Computed values

According to HSE06 ΔSCF on r²SCAN+rVV10 geometries, an N atom (bonded to 2 C and Hf, and to Hf of the surface; one of 2 alike) of intact adsorbed Hf(NMe2)4 on amorphous HfO2 with 6.7 F per nm² (coverage 0.84 per nm²) (remark: not checked against measurements; one small patch, and a learned potential made the glass; the surface is metastable, as it has a lower form) has a shift of the nitrogen 1s binding energy from that of nitrogen bonded to 2 C and one Hf in tetrakis(dimethylamino)hafnium vapour of 1.21 eV.
At the r²SCAN ΔSCF on r²SCAN+rVV10 geometries level, an N atom (in a molecule with no bond to the surface; bonded to 2 C and Si; one of 2 alike) of intact adsorbed SiH(NMe2)3 on SiO2(101) (α-cristobalite, single SiOH: 4.9 nm⁻²) (adsorbate coverage of 0.61 per nm²) (remark: not checked against measurements) shows a N 1s core-level shift relative to N bonded to 2 C and Si in gas-phase SiH(NMe2)3 of 0.01 eV.
According to PBEsol ΔSCF on r²SCAN+rVV10 geometries, an N atom (in C6H18N3Ti; bonded to 2 C and Ti, and to Al of the surface; one of 2 alike) of the adsorbed product of the step Ti(NMe2)4 → Ti(NMe2)3* + NMe2* on pristine AlN (10-10) facet (adsorbate coverage of 1.08 per nm²) (remark: not checked against measurements; the product may have lower forms) has a N 1s core-level shift with respect to N bound to 2 C and Ti in gaseous Ti(NMe2)4 of 0.63 eV.